Computed values

[r²SCAN+rVV10] bare Mo(110), reaction Mo(cht)(CO)3 → Mo(cht)(CO)2* + CO* (Mo(cht)(CO)3 = tricarbonyl(cycloheptatriene)molybdenum) at a full inhibitor layer of trimethoxy(propyl)silane (bound by Si(nPr)(OMe)3 → SiC5H13O2* + CH2O* + ½ H2; 2.0 per nm²), less one molecule per cell,, 1.54 nm² cell (remark: not checked against measurements; a spectator ligand has slipped on or left its metal; an unconfirmed saddle; the inhibitors move aside, over an unknown barrier): transition-state energy relative to the separated reactants = -5.96 eV, ΔE_TS = E_TS(with inhibitor) − E_TS(without inhibitor), best site on each surface = -0.36 eV
[r²SCAN+rVV10] bare W(110), reaction SiH2(NEt2)2 → SiH2(NEt2)* + NEt2* (SiH2(NEt2)2 = bis(diethylamino)silane) at a full inhibitor layer of (dimethylamino)trimethylsilane (bound by SiMe3(NMe2) → SiC5H14N* + ½ H2; 2.0 per nm²), 1.48 nm² cell (remark: not checked against measurements; other bonds change too; the inhibitors move aside, over an unknown barrier; the top may be a constrained point on the way into the layer): transition-state energy relative to the separated reactants = -0.39 eV, ΔE_TS = E_TS(with inhibitor) − E_TS(without inhibitor), best site on each surface = 3.27 eV
[r²SCAN+rVV10] a-Al2O3 with an OH site density of 7.2 sites/nm², reaction O-[C10H23Si]* + MoCl5 → O-MoCl4* + [C10H23Si]Cl at a full inhibitor layer of (dimethylamino)dimethyl(octyl)silane (bound by SiMe2(nOct)(NMe2) + H* → SiC10H23* + C2H7N; 2.7 per nm²), less one molecule per cell,, 1.11 nm² cell (remark: not checked against measurements; an unconfirmed saddle; energies may be too low, as the slab itself rearranged; one patch of a glass that a learned potential made; the slab has a lower form): transition-state energy relative to the separated reactants = 0.15 eV, transition-state energy relative to the adsorbed state = 1.01 eV
[rev-vdW-DF2//r²SCAN+rVV10] amorphous SiO2 with 4.1 OH per nm², reaction O-H* + Ru(tmm)(CO)3 → O-Ru(CO)3(tmm·H)* (Ru(tmm)(CO)3 = tricarbonyl(trimethylenemethane)ruthenium) at a full inhibitor layer of butyl(dimethylamino)dimethylsilane (bound by SiMe2(nBu)(NMe2) + H* → SiC6H15* + C2H7N; 2.1 per nm²), less one molecule per cell,, 1.45 nm² cell (remark: not checked against measurements; from a constrained structure, not a true saddle; one patch of a glass that a learned potential made; the slab has a lower form): transition-state energy relative to the separated reactants = 0.71 eV, transition-state energy relative to the adsorbed state = 1.28 eV, ΔE_TS = E_TS(with inhibitor) − E_TS(without inhibitor), best site on each surface = 0.47 eV
[r²SCAN+rVV10] clean ruthenium (0001) surface, reaction Mo(C6H6)2 → C12H11Mo* + H* (by C-H scission), 1.01 nm² cell (remark: this method missed its lab check on barriers; a structure isn't fully relaxed; crowded by its periodic images): transition-state energy relative to the separated reactants = -3.37 eV
[rev-vdW-DF2//r²SCAN+rVV10] bare TiN(100), reaction Ru(tmm)(CO)3 → Ru(tmm)(CO)2* + CO* (Ru(tmm)(CO)3 = tricarbonyl(trimethylenemethane)ruthenium) at a full inhibitor layer of butanethiol (bound by BuSH → C4H9S* + ½ H2; 5.6 per nm²), less one molecule per cell,, 1.78 nm² cell (remark: not checked against measurements; a structure isn't fully relaxed; from a constrained structure, not a true saddle; the inhibitors move aside, over an unknown barrier; the reference layer relaxed to a lower form; the true top may be higher): transition-state energy relative to the separated reactants = 2.49 eV, transition-state energy relative to the adsorbed state = 2.87 eV, ΔE_TS = E_TS(with inhibitor) − E_TS(without inhibitor), best site on each surface = 2.79 eV
[rev-vdW-DF2//r²SCAN+rVV10] a-HfO2 with an OH site density of 6.7 sites/nm², reaction O-H* + HfCp(OMe)3 → O-Hf(OMe)3* + CpH (HfCp(OMe)3 = (cyclopentadienyl)trimethoxohafnium) at a full inhibitor layer of bis(dimethylamino)dimethylsilane (bound by SiMe2(NMe2)2 + H* → SiC4H12N* + C2H7N; 1.7 per nm²), less one molecule per cell,, 1.19 nm² cell (remark: not checked against measurements; a higher saddle may lie on the way; one patch of a glass that a learned potential made): transition-state energy relative to the separated reactants = -0.46 eV, transition-state energy relative to the adsorbed state = 1.09 eV, ΔE_TS = E_TS(with inhibitor) − E_TS(without inhibitor), best site on each surface = 0.82 eV
[optB88-vdW//r²SCAN+rVV10] clean copper (111) surface, reaction [C2F3O2]* + HfCp(NMe2)3 → NMe2* + [C2F3O2]Hf(C5H5)(NMe2)2* (HfCp(NMe2)3 = (cyclopentadienyl)tris(dimethylamido)hafnium) at a full inhibitor layer of CF3COOH (bound by CF3COOH → C2O2F3* + ½ H2; 6.1 per nm²), less one molecule per cell,, 1.48 nm² cell (remark: not checked against measurements; from a constrained structure, not a true saddle): transition-state energy relative to the separated reactants = 0.50 eV
[r²SCAN on r²SCAN+rVV10 geometries] OSG (SiCOH) with a Si-CH2-Si to Si-O-Si ratio of 1:3 (Si32C16O48H32 cell), reaction Si-O + NH3 → Si-NH2 + H-O of one molecule with one Si-O bond, at one 1.62 Å bond picked for a low product, with the attacked Si bonded to 4 O, and the leaving O to 2 Si at an angle of 131° to the bond (remark: barely checked against measurements; the glass is a bond-switching model; probably about 0.2 eV too low, to judge by coupled cluster on molecules): energy of the transition state with respect to the separated reactants (free molecule and glass) = 2.67 eV, barrier to reaction from the molecule's energetically most favourable state beside the bond = 2.94 eV
[r²SCAN+rVV10] hydrogenated amorphous SiCN with 39 atomic percent hydrogen (simulated as Si36N22C28H54), reaction Si-H + NH3 → Si-NH2 + H2 of one molecule with one Si-H bond, at one 1.5 Å bond picked for a low transition state, with the attacked Si bonded to 2 H, 1 N and 1 C, and the leaving H to 1 Si (remark: barely checked against measurements; the glass is a bond-switching model; probably about 0.2 eV too low, to judge by coupled cluster on molecules; the highest of 2 saddles): energy of the transition state with respect to the separated reactants (free molecule and glass) = 0.84 eV, barrier to reaction from the molecule's energetically most favourable state beside the bond = 1.24 eV
[r²SCAN on r²SCAN+rVV10 geometries] a-SiN:H with 20 at.% H (Si44N62H26 model), reaction Si-N + H2S → Si-SH + H-N of one molecule with one Si-N bond, at one 1.79 Å bond picked for a low transition state, with the attacked Si bonded to 1 H and 3 N, and the leaving N to 1 H and 2 Si at angles of 119° and 126° to the bond (remark: barely checked against measurements; the glass is a bond-switching model; probably about 0.2 eV too low, to judge by coupled cluster on molecules; includes a lasting rearrangement of the glass): energy of the transition state with respect to the separated reactants (free molecule and glass) = 0.82 eV
[r²SCAN on r²SCAN+rVV10 geometries] a-C:H with 36 at.% H (modeled as C96H54), reaction C=C + HF → C(F)-CH of one molecule with one C=C bond, at one 1.37 Å bond picked for a low product, with the attacked C bonded to 1 H and 2 C, and the double bond's other C to 3 C at angles of 108° and 127° to the bond (remark: barely checked against measurements; the glass is a bond-switching model; probably about 0.2 eV too low, to judge by coupled cluster on molecules): energy of the transition state with respect to the separated reactants (free molecule and glass) = 2.21 eV, barrier to reaction from the molecule's energetically most favourable state beside the bond = 2.48 eV